Simulation summary

1. cuprite-type argentous oxide (111), 5.4 Å film: DFT-LDA calculated band gap E_g 0.7 eV [measured: bulk Ag2O (Pn-3m): band gap 1.46 eV]